First-principles data

crystal & case & method & remark & result \\
\hline
gas-phase abstraction Si(CH3)3(N(CH3)2) + CF3 → Si(CH2)(CH3)2(N(CH3)2) + CHF3 & - & ωB97X-D3(BJ) & - & Δ$_{r}$S(298 K, 1 bar) 2.6 J/(mol K); ZPE correction to ΔH$_{rxn}$ -1.0 kJ/mol \\
the gas-phase ligand exchange GaH2(C2H5) + AlH3 → GaH3 + AlH2(C2H5) & - & ωB97X-D3(BJ) & - & Δ$_{r}$S(298 K, 1 bar) 2.2 J/(mol K); ZPE correction to ΔH$_{rxn}$ 0.1 kJ/mol \\
gas-phase oxidative addition Rh(C2H4)Cp + SiHCl3 → RhH(SiCl3)(C2H4)Cp & - & ωB97X-D3(BJ) & - & Δ$_{r}$S(298 K, 1 bar) -179.8 J/(mol K); ZPE correction to ΔH$_{rxn}$ 8.1 kJ/mol \\
gas-phase ligand exchange Pt(MeCp)(CH3)3 + AlH3 → PtH(MeCp)(CH3)2 + AlH2(CH3) & - & ωB97X-D3(BJ) & - & Δ$_{r}$S(298 K, 1 bar) 32.5 J/(mol K) \\
protonolysis reaction Al(CH$_{3}$)(OH)$_{2}$(g) + H$_{2}$O(g) → Al(OH)$_{3}$(g) + CH$_{4}$(g) & - & ωB97X-D3(BJ) & - & Δ$_{r}$S(298 K, 1 bar) -30.9 J/(mol K); ZPE correction to ΔH$_{rxn}$ 4.3 kJ/mol \\
gas-phase reaction MoH2Cp2 + C6H5OH → MoH2(OC6H5)Cp + CpH & second reactant: a molecular model of a phenolic hydroxyl; surface modeled: an oxidised carbon mask, or a resist & ωB97X-D3(BJ) & - & Δ$_{r}$S(298 K, 1 bar) 32.0 J/(mol K); ZPE correction to ΔH$_{rxn}$ -8.2 kJ/mol \\
gas-phase protolysis PtH(CH3)(cod) + H2 → PtH2(cod) + CH4 & cod: 1,5-cyclooctadiene & ωB97X-D3(BJ) & - & Δ$_{r}$S(298 K, 1 bar) 15.5 J/(mol K); ZPE correction to ΔH$_{rxn}$ 15.4 kJ/mol \\
protonolysis reaction Sc(CH$_{3}$O)Br$_{2}$(g) + CH$_{3}$OH(g) → Sc(CH$_{3}$O)$_{2}$Br(g) + HBr(g) & - & ωB97X-D3(BJ) & - & Δ$_{r}$S(298 K, 1 bar) -8.4 J/(mol K); ZPE correction to ΔH$_{rxn}$ -12.6 kJ/mol \\
formation of Ir(CH$_{2}$CHCH$_{2}$)(C$_{2}$H$_{5}$)I(CO)$_{2}$ from Ir(CH$_{2}$CHCH$_{2}$)(CO)$_{2}$ and CH$_{3}$CH$_{2}$I by gas-phase oxidative addition & - & ωB97X-D3(BJ) & the path may end in a higher isomer of the product & Δ$_{r}$S(298 K, 1 bar) -189.3 J/(mol K); ZPE correction to ΔH$_{rxn}$ 8.8 kJ/mol \\
the gas-phase protolysis ReCl5 + CH3OH → Re(CH3O)Cl4 + HCl & - & ωB97X-D3(BJ) & - & Δ$_{r}$S(298 K, 1 bar) -10.8 J/(mol K); ZPE correction to ΔH$_{rxn}$ -8.8 kJ/mol \\
gas-phase reaction Hf(MeCp)2(CH3)2 + Si(OH)(CH3)(OSiH3)2 → Hf(OSi(CH3)(OSiH3)2)(MeCp)(CH3)2 + MeCpH & second reactant: a molecular model of a silanol beside a methyl; surface modeled: a low-k organosilicate; MeCpH: 1-methylcyclopentadiene & ωB97X-D3(BJ) & - & Δ$_{r}$S(298 K, 1 bar) 8.9 J/(mol K); ZPE correction to ΔH$_{rxn}$ -6.0 kJ/mol \\
gas-phase protolytic ligand exchange between NbCl$_{5}$ and CH$_{3}$C(O)OH forming Nb(CH$_{3}$C(O)O)Cl$_{4}$ and HCl & - & ωB97X-D3(BJ) & - & Δ$_{r}$S(298 K, 1 bar) -25.4 J/(mol K); ZPE correction to ΔH$_{rxn}$ -11.9 kJ/mol \\